MgAu2Sn (110) (space group Fm-3m, no. 225) (d_slab = 4.8 Å) was studied in r2SCAN+SOC, where its D(E) averaged from about 0.2 eV below to about 0.2 eV above EF equals 0.339 states/eV per atom. GdZnPO (11-20) (space group R-3m, no. 166) (d_slab = 3.9 Å) was studied in DFT (PBEsol), where its calculated bandgap equals 1.52 eV. Cs8AgAuBr6 (space group Immm, no. 71) was studied in r2SCAN meta-GGA, where its conduction-band effective mass equals 0.62 m₀. Ni_Zr in ZrO2 (space group P42/nmc, no. 137) (1 out of 8) was studied in DFT (PBEsol) (remark: doubtful), where its M_tot per cell equals 4 Bohr magnetons and its maximum local spin moment equals 1.981 Bohr magnetons. Ag2GaBS4 (100) (space group I-4, no. 82) (d_slab = 11.0 Å) was studied in HSE06 hybrid DFT, where its calculated lowest direct bandgap equals 2.243 eV. Within PBEsol+DMFT, Li14MnCuO9 (space group P3, no. 143) is found to have a largest long-lived d-shell local moment in the paramagnetic state of 4.692 Bohr magnetons and a highest instantaneous on-site magnetic moment of the d electrons of 4.722 Bohr magnetons. Within HSE06 hybrid DFT, Y2NiZnO6 (11-20) (space group R-3, no. 148) (d_slab = 5.4 Å) is found to have a specific surface energy of 1.08 J/m². Mg_Ti in C15 TiCo2 (space group Fd-3m, no. 227) (1 out of 8) was studied in DFT-LDA, where its D(E) averaged from about 0.4 eV below to about 0.4 eV above EF equals 1.392 states/eV per atom. A 2D sheet of ZrSe2I2 (space group C2/m, no. 12) (number of layers: 2) was studied in rVV10, where its energy of cleavage equals 0.29 J/m². SnWS3Se (space group C2/m, no. 12) was studied in BEEF-vdW, where its cell volume per atom equals 24.5 Å³ per atom. Within r2SCAN meta-GGA, the (11-20) surface of Zr2SbP (space group P63/mmc) (3.8 Å film) is found to have a D(E) averaged from about 0.2 eV below to about 0.2 eV above EF of 0.477 states/eV per atom. A thin (001)-oriented layer of Mn4Al3 (slab thickness ca. 10 Å, Miller indices {100} in the underlying cubic lattice, Ga substitution at the outermost Al positions) was studied in DFT-LDA (remark: doubtful), where its work function equals 4.14 eV. Within HISS, Li substituting for Pd (site 2 of 3) in Zr3Pd4 (space group R-3) (1 in 16) is found to have a D(E) averaged from about 0.4 eV below to about 0.4 eV above EF of 0.483 states/eV per atom. Within HSE03, Zr_Cu in Heusler TiCu2Al (1 out of 16) is found to have a D(E) averaged from about 0.4 eV below to about 0.4 eV above EF of 0.428 states/eV per atom. SnGe4SiN8 (space group F-43m, no. 216) was studied in r2SCAN meta-GGA, where its calculated largest energy gap near the Fermi level equals 2.526 eV and its calculated HOMO-LUMO gap equals 2.526 eV. Within HSE06 hybrid DFT, the (101) surface of Ba2TeH2 (space group I4/mmm) (12.4 Å film) is found to have a calculated lowest direct bandgap of 2.326 eV. Neutral Li_i in HfPt4S2Se8 (space group P-3m1, no. 164) (45-atom supercell, elemental reference states) was studied in r2SCAN+D3(BJ), where its formation enthalpy equals -1.64 eV. Within PET-OMat-S+D3(BJ) (machine-learned potential), Cs2AuP (space group Cmcm, no. 63) is found to have a bulk modulus B of 18 GPa. Within r2SCAN meta-GGA, neutral V_S (6-fold site) in Cs2BaSn2S4 (space group C2/m, no. 12) (27-atom supercell, elemental reference states) is found to have a formation enthalpy of 2.35 eV. Within HSE06 hybrid DFT, neutral V_Ga (site 3 of 4) in Ga4AlSb5 (space group Cm, no. 8) (calculated in a cell of 30 atoms) (remark: doubtful: a hybrid seldom loses a moment, so this one has probably kept a false state from its start) is found to have a M_tot per cell of 0.000 Bohr magnetons and a maximum local spin moment of 0.000 Bohr magnetons. A neutral Pt vacancy in Pt4Ag5 (space group I4/mmm) (27-atom cell, Ag-rich) was studied in optB88-vdW (remark: doubtful: it includes the strain energy of another functional's geometry), where its formation enthalpy equals 0.77 eV. Within r2SCAN meta-GGA, Zr4ZnC2Bi (space group P-6m2, no. 187) is found to have a D(E) averaged from about 0.4 eV below to about 0.4 eV above EF of 0.532 states/eV per atom. Within DFT (PBEsol), Ba4Bi2S (space group I4/mmm, no. 139) is found to have a hole eff. mass (directional harmonic avg.) of 0.390 m₀. Zr_La in La2Rh3AuSb4 (space group C222, no. 21) (1 out of 6) was studied in r2SCAN+SOC, where its D(E) averaged from about 0.4 eV below to about 0.4 eV above EF equals 0.424 states/eV per atom.